DFT results

MS-PBEl gives Ba3Ga4Si2(1 1 0) surface [C2/m] (t_film = 16.2 Å) a work function of 2.9 eV.
DFT (r2SCAN) predicts that the (001) surface of LaRuIn4 [Pmma] (22.2 Å film) has a work function of 3.3 eV.
DFT-PBEsol gives MgHf4Zn(1 0 1) surface [P4/mmm] (t_film = 12.2 Å) a work function of 3.4 eV.
hybrid DFT (HSE06) gives Hf2TiNi2(0 0 1) surface [Immm] (t_film = 4.2 Å) a work function of 3.3 eV.
AM05 predicts that zirconium-site scandium in a sheet of ZrSnSe4 (1 of 4 replaced) has a work function of 6.1 eV.
vdW-DF-cx predicts that LaY2In(1 0 0) surface [I-4m2] (t_film = 4.8 Å) has a work function of 1.9 eV.
HSEsol predicts that CaMgAu2(11-20) surface [R-3m] (t_film = 7.0 Å) has a work function of 3.2 eV.
DFT-PBEsol predicts that a slab model of the (11-20) surface of WTi2VC4 (≈8 Å thick, Ti → Ta substitution at the outermost Ti sites) has a work function of 4.4 eV.